First-principles data

Al4CuPt (R-3m, No. 166), neutral point defect C_i, 24-atom simulation cell by DFT-PBEsol => density of states within about 0.4 eV of the Fermi level 0.316 states/eV per atom
NbSe3TeW (P3m1, No. 156), neutral point defect V_Se (site 2 of 3), 24-atom simulation cell by DFT-PBE (remark: doubtful) => density of states within about 0.4 eV of the Fermi level 0.279 states/eV per atom
P6Pb (P-1, No. 2) by DFT-PBEsol => density of states within about 0.4 eV of the Fermi level 0.347 states/eV per atom
AsClTa (P-6m2, No. 187), point defect Te_Cl, 1 of 8 replaced by PBE+D3(BJ) => density of states within about 0.4 eV of the Fermi level 0.462 states/eV per atom
Hg2Li3Mg3 (P-6m2, No. 187), neutral point defect Li_Mg, 24-atom simulation cell by DFT-PBE (remark: doubtful) => density of states within about 0.4 eV of the Fermi level 0.352 states/eV per atom
PbGe (F-43m), Bi substituting for Pb, 6.25% Bi by DFT-r2SCAN => density of states within about 0.4 eV of the Fermi level 0.159 states/eV per atom
Co2NiSi6 (C2/m, No. 12), point defect Zn_Si (next to 4 Co), 1 of 24 replaced by DFT-PBEsol => density of states within about 0.4 eV of the Fermi level 0.294 states/eV per atom
Co3Ir (Cmmm, No. 65), point defect Zn_Co (next to 8 Co and 4 Ir), 16.7% Zn doping by DFT-r2SCAN => density of states within about 0.4 eV of the Fermi level 0.986 states/eV per atom, spin polarisation near the Fermi level -57.08 %, net spin moment of the cell 10.52 μB, largest spin moment on one atom 2.017 μB
O4TiV (P2_1, No. 4) by r²SCAN+rVV10 => density of states within about 0.4 eV of the Fermi level 0.231 states/eV per atom, spin polarisation near the Fermi level 96.86 %, largest spin moment on one atom 1.012 μB
MoW3 (R-3m, No. 166), biaxial ε∥ = +1% in (0001) ∥ {111}_cubic by optB86b-vdW (remark: doubtful) => density of states within about 0.4 eV of the Fermi level 0.530 states/eV per atom
GeSi3Ti4 (Pmmm, No. 47), point defect Nb_Ti (site 1 of 2), 25% Nb doping by SCAN => density of states within about 0.4 eV of the Fermi level 0.532 states/eV per atom
Mo (Im-3m), Ta substituting for Mo, 3.12% Ta by DFT-PBE (remark: doubtful: differences from other cells or methods may come from unequal k-meshes, smearings or other settings) => density of states within about 0.4 eV of the Fermi level 0.629 states/eV per atom